Computed values

Compound  Space group  Case  Theory  Formation enthalpy [eV per atom]
Cu2S5  P21  -  r2SCAN+rVV10  -0.08
SrAlSiN3  P21  -  DFT-r2SCAN  -1.47
CsPtBi  P21/m  no spin  DFT-r2SCAN  -0.39
ZrMn2Pt3Sb3  Imm2  -  DFT-r2SCAN  -0.77
GdYB4C4  I422  -  DFT-r2SCAN  -0.51
Li2Mn(OH)6  P31c  -  DFT-r2SCAN  -1.46
Mn2IBrCl2  R3m  -  r2SCAN+U+rVV10  -1.31
Ti2Ni3Al  P-3m1  -  DFT-PBE  -0.53